Calculations on individual Pd atom on a free-standing 1H-MoTe2 monolayer in which O occupies one Te site of the upper Te plane (relaxed adsorption geometry, approach from above) with r2SCAN+rVV10 yield a shortest Pd-O distance of 2.46 Å.